Calculated properties

| crystal | system | method | remark | Zn 1s BE shift (initial state only) vs. mean Zn BE of the defect-free film [eV] | initial-state zinc 1s core-electron binding energy minus that of the same atom without the defect [eV] |
|---|---|---|---|---|---|
| melt-quenched amorphous InGaZnO4 (quench rate 3 K/ps) | Zn atom (neighbours O at 1.91, 1.99, 2.09 and 2.26 Å; H at 1.81 Å; nearest metal Zn at 2.81 Å; 1.81 Å from the defect) at an O vacancy holding one H (charge +1; as H on metal; the missing O was bonded to 2 In, 1 Ga and 1 Zn; nearest metals In at 2.1 Å, Zn at 2.2 Å, Ga at 2.2 Å, In at 2.8 Å and Ga at 3.3 Å) | DFT-r2SCAN | not checked against measurements; a learned potential made the glass; includes a lasting rearrangement of the glass; without the cell's charged background, about 0.2 eV higher per unit of positive charge; with the core hole its sign may differ | 0.14 | 0.05 |